At the GGA-PBEsol level, Al$_{0.67}$Sc$_{0.33}$N (wurtzite), Y content 16.7% of cation sites (stress-free, one quasi-random Al24Sc16Y8N48 cell, uniform polarization reversal through the layered hexagonal structure) shows a spontaneous polarization P$_s$ (half the switched charge along c) of 85.8 μC/cm2.